DFT results

crystal, symmetry, system, method, result
ZrSSe, P3m1, -, PBE+D3(BJ), cell length a 3.686 Å; c 5.886 Å; calculated density 4.848 g/cm³; average nearest-neighbor distance 2.598 Å; average interlayer spacing 5.886 Å
cubic Sc3LaN, #221, "O substituting for N, 14.3% O-doped", LDA, cell length a 4.538 Å; mean dopant-site bond length (CN = 6) 2.280 Å; ΔV/V (per-atom volumes) -0.038 %